Computed values

| Crystal | Symmetry | Theory | V/N [Å3/atom] |
|---|---|---|---|
| Sc$_{5}$Ir$_{4}$Ag | P4/mmm | r2SCAN meta-GGA | 17.2 |